DFT (r2SCAN) run on MgCd2ZnS4 [R3m] finished: calculated E_gap = 2.0 eV
DFT (r2SCAN) run on delafossite AgAlO2 [R-3m], As substituting for Ag, 1 in 7 (remark: doubtful: differences from other cells or methods may come from unequal k-meshes, smearings or other settings) finished: highest spin moment of any atom = 0.410 Bohr magnetons
SevenNet-l3i5 (machine-learned potential) run on Fe2Ca2Ge2N [C2/m, no. 12], (010) face, 3.9 Å thick film finished: γ_surf = 1.0 J/m²
DFT (r2SCAN) run on CuZrF6 [C2/m], (001) surface, 4.1 Å film finished: highest spin moment of any atom = 0.798 Bohr magnetons
DFT (r2SCAN) run on Al5P3Sb2 [Imm2, no. 44], (100) face, 6.1 Å thick film finished: calculated E_gap = 0.4 eV
BEEF-vdW run on NiCrCaAs2 [I-4m2, no. 119] finished: electronic DOS in a window of about ±0.4 eV centered on the Fermi energy = 0.542 states/eV per atom, degree of spin polarisation around EF = 40.01 %, highest spin moment of any atom = 2.272 Bohr magnetons
DFT (r2SCAN) run on In2PdLa [Cmcm, no. 63], (001) face, 18.7 Å thick film finished: electronic DOS in a window of about ±0.2 eV centered on the Fermi energy = 0.556 states/eV per atom
DFT-PBEsol run on BiTeS [C2/m] finished: lattice parameter along the a axis = 14.78 Å, b-axis lattice constant = 4.262 Å, D_calc = 6.916 g/cm3, conventional-cell β = 93.26 °, shortest interatomic distance = 2.691 Å
HISS run on HgI2, sheet finished: E_vac − E_CBM = 4.2 eV
HSE12 run on ZrPd3Ge3Si [Pm], neutral Si-on-Ge antisite (next to 4 Ge, 5 Pd and 1 Zr), 32-atom cell finished: electronic DOS in a window of about ±0.4 eV centered on the Fermi energy = 0.331 states/eV per atom
DFT (r2SCAN) run on Zn5Ag7Ba [Cm, no. 8], silver-site lead (next to 6 Ag, 2 Ba and 4 Zn), 1 in every 14 substituted finished: electronic DOS in a window of about ±0.4 eV centered on the Fermi energy = 0.329 states/eV per atom
AM05 run on AgAuSc, (110) film, around 7 angstroms thick, outermost silver swapped out for palladium finished: calculated E_gap = 0.0 eV
DFT-PBEsol run on Ge7S3Se4 [Cm, no. 8], neutral hydrogen in an interstitial position, 42-atom supercell finished: max. displacement of host atoms = 0.339 Å
hybrid DFT (HSE06) run on silver astatide [F-43m, no. 216], (110) face, 7.0 Å thick film finished: calculated lowest direct bandgap = 2.341 eV
DFT (r2SCAN) run on Cd7Se6Te [R3m, no. 160], neutral cadmium vacancy (site 7 of 7), 42-atom supercell finished: mean outward NN displacement Δr around the defect = -0.152 Å, max. displacement of host atoms = 0.220 Å
hybrid DFT (HSE06) run on Cd2Zn5S6Se [R3m], neutral Zn-on-Cd antisite (next to 4 S), 42-atom cell finished: mean outward NN displacement Δr around the defect = -0.151 Å, max. displacement of host atoms = 0.179 Å
r²SCAN+SOC run on AuKBr3 [C2/m, no. 12], (100) face, 10.8 Å thick film (remark: doubtful: it includes the strain energy of another functional's geometry) finished: γ_surf = 0.2 J/m²
AM05 run on AuNi4Yb [F-43m, no. 216], neutral nickel vacancy, 24-atom supercell (remark: doubtful; 4f moments left out) finished: net μ_spin per cell = 3.632 Bohr magnetons
HSE12 run on Mg4NbRh5 [P4/mmm], (101) surface, 12.2 Å film finished: calculated E_gap = 0.0 eV
DFT (r2SCAN) run on LuLiTe2 [P-3m1, no. 164], (11-20) face, 8.4 Å thick film finished: ionisation energy = 5.6 eV
DFT (r2SCAN) run on Ni2VSi3 [P-4m2, no. 115], silicon-site bismuth (site 1 of 3), 16.7% Bi doping finished: electronic DOS in a window of about ±0.4 eV centered on the Fermi energy = 0.519 states/eV per atom, degree of spin polarisation around EF = 39.18 %, net μ_spin per cell = 3.097 Bohr magnetons, highest spin moment of any atom = 1.510 Bohr magnetons
PET-OMat-S (machine-learned potential) run on Cu8Co [I4/mmm, no. 139] finished: formation energy from the elements = 0.1 eV atom⁻¹
hybrid DFT (HSE06) run on YbIr [Pm-3m] finished: mean Fermi speed = 3.066 10⁵ m/s
hybrid DFT (HSE06) run on Cu4Au2Pt3 [C2/m, no. 12], (100) face, 16.0 Å thick film finished: calculated E_gap = 0.0 eV
PET-OMAD-S (machine-learned potential) run on W6Ti [R-3, no. 148] finished: formation energy from the elements = -0.1 eV atom⁻¹
DFT (r2SCAN) run on Ga7NP2As4 [P1] finished: lattice parameter along the a axis = 3.859 Å, b-axis lattice constant = 6.657 Å, length of lattice vector c = 11.47 Å
DFT (LDA) run on orthorhombic MgSiN2 [Pna21], Y substituting for Mg, 1 in 8 (remark: doubtful: it includes the strain energy of another functional's geometry) finished: substitution energy = 1.8 eV
PET-OMAD-S (machine-learned potential) run on Pt2YMg4 [P4_2/mnm, no. 136], (001) face, 4.4 Å thick film finished: γ_surf = 1.0 J/m²
hybrid DFT (HSE06) run on Pb3MgS2Se2 [R-3m, no. 166] finished: calculated lowest direct bandgap = 1.081 eV
DFT (r2SCAN) run on Ca4K4As3P [I4mm, no. 107] finished: CBM effective mass = 0.28 m_0
HISS run on V2ZnN [P63/mmc], (10-10) surface, 9.9 Å film finished: work function = 4.1 eV
DFT (r2SCAN) run on Zn2MgS2Te [Imm2, no. 44] finished: calculated lowest direct bandgap = 1.830 eV